DFT results

Crystal	Space group	Case	Functional	Remark	¹⁷O A<sub>iso</sub> [MHz]	¹⁷O axial hyperfine parameter b with A∥ = a + 2b [MHz]	C<sub>Q</sub>(¹⁷O) [MHz]	Asymmetry of the EFG tensor	Voronoi atomic spin population ρ [electrons]	Spin-up minus spin-down s occupation in the atom's PAW sphere [electrons]
HfO2	Pca21	vacancy of O, charge +1, spin 1/2, on the O site with 3 Hf at a mean 2.10 Å, about C1 symmetry, nucleus: O with 3 Hf at 2.01 to 2.19 Å, 3.73 Å from the atom with the most spin	HSE06	the electron may be partly the host's own	-8.34	-2.23	1.85	0.40	0.038	0.001